First-principles data

DFT-r2SCAN predicts that the (111) surface plane of MoTiB₂ in No. 38 has a surface formation energy of 3.21 J m⁻².
DFT-r2SCAN gives the (110) surface plane of rock-salt lead polonide a surface formation energy of 0.26 J m⁻².
DFT-r2SCAN predicts that the (111) surface of BaAu3Cd2 in Cmcm has a surface formation energy of 0.70 J m⁻².
DFT-r2SCAN gives the (10-1) surface plane of PtNi₇Ge₈ in No. 2 (NM calculation) a surface formation energy of 1.41 J m⁻².
DFT-r2SCAN gives the (11-3) surface plane of Mg₂K₂O₃ in No. 14 a surface formation energy of 0.76 J m⁻².
r2SCAN+rVV10 predicts that the (101) surface of (C4H4N2)(C2I2) in P-1 has a surface formation energy of 0.12 J m⁻².
DFT-r2SCAN predicts that the (100) surface of SnGe2O6 in P42/mnm has a surface formation energy of 1.18 J m⁻².
DFT-r2SCAN gives the (011) surface plane of RhY₃ in No. 62 a surface formation energy of 1.13 J m⁻².
r2SCAN+rVV10 predicts that the (110) surface of Li2BeI4 in I-42m has a surface formation energy of 0.23 J m⁻².
r2SCAN+rVV10 predicts that the (023) surface of Zr3O3N2 in Cmcm has a surface formation energy of 1.47 J m⁻².
DFT-r2SCAN gives the (111) surface plane of pyrite-type platinum diantimonide in No. 205 a surface formation energy of 1.11 J m⁻².
DFT-r2SCAN predicts that the (10-12) surface of C14 TiZn2 in P63/mmc has a surface formation energy of 1.84 J m⁻².
DFT-r2SCAN predicts that the (10-11) surface plane of Ga₃PdSr₂ in No. 191 has a surface formation energy of 0.85 J m⁻².
DFT-r2SCAN gives the (10-12) surface plane of Zr₃Mg₂O₈ in No. 186 a surface formation energy of 1.26 J m⁻².
DFT-r2SCAN gives the (01-18) surface plane of Fe₃Zr in No. 166 a surface formation energy of 2.32 J m⁻².
DFT-r2SCAN predicts that the (310) surface of InAl2P3 in Cmc21 has a surface formation energy of 0.82 J m⁻².